Within DFT-r2SCAN, RuIr intermetallic in #187 is found to have a ΔE_f of -0.03 eV per atom. Within AFQMC on cohesion (against r2SCAN), AlCuSeS in #24 is found to have an auxiliary-field quantum Monte Carlo correction to the cohesive energy of 0.03 eV per atom.